{"compound": "H₂* + O* → OH* + H* over Mo(110) at an O precoverage of 10.7 per nm²", "system": "1.12 nm² cell", "method": "optB88-vdW//rev-vdW-DF2", "remark": "the same calculation in rev-vdW-DF2 missed its lab check on clean surfaces' barriers; the layer rearranges into a lower form than its reference; the layer has a lower arrangement that the search missed; the layer rearranges into a higher form than its reference, and a lower one may exist", "reverse barrier height, E_b,rev, from products at infinite separation on the surface [eV]": 1.56}